GGA-PBEsol predicts that an adsorbed Ir monomer on compressively strained Ti(0001) (1.5%, biaxial) (remark: the program warned about an electronic state) has a d_min(adatom–Ti) at the lowest-energy adsorption site of 2.36 Å, a height above the topmost atom of the clean surface at the most stable adsorption site of 1.61 Å and an abs(μ_spin) on the adatom (Hirshfeld, lowest site) of 0.00 μ_B. r²SCAN+rVV10 gives an isolated O adatom on the bare TiN(100) surface (remark: the program warned about an electronic state) a d_min(adatom–Ti) at the lowest-energy adsorption site of 1.63 Å, a height above the topmost atom of the clean surface at the most stable adsorption site of 2.10 Å, a Bader charge at the most stable site of -0.95 e and an abs(μ_spin) on the adatom (Hirshfeld, lowest site) of 0.00 μ_B.